{"formula": "monoclinic La₂FeCoGe₂C", "sg": "No. 8", "xc": "r2SCAN", "Bader volume averaged over La sites [Å3]": 21.9, "Bader volume averaged over Fe sites [Å3]": 13.5, "Bader volume averaged over Co sites [Å3]": 14.1, "Bader volume averaged over Ge sites [Å3]": 23.3, "Bader volume averaged over C sites [Å3]": 13.5}
{"formula": "tetragonal CuMnFeO₄", "sg": "No. 91", "xc": "r²SCAN+U", "effective mass of holes in the a–b plane [m₀]": 2.2, "hole effective mass along the c axis [m₀]": 1.9}
{"formula": "hexagonal TaV", "sg": "No. 194", "xc": "r2SCAN", "(ρλ)_max (worst transport axis) [×10⁻¹⁶ Ω m²]": 28.9}
{"formula": "trigonal TlU(PO₄)₂", "sg": "No. 164", "xc": "r²SCAN+U shifted to the HSE06 gap", "energy at which direct absorption first reaches 1 per micrometre [eV]": 4.09, "computed onset energy in excess of the band gap E_g [eV]": 0.22, "energy at which direct absorption first reaches 10 per micrometre [eV]": 4.22, "direct optical absorption coefficient α at λ = 589 nm [per μm]": 0.00, "photovoltaic efficiency limit of a 0.5 μm film from direct optical transitions [%]": 0.0}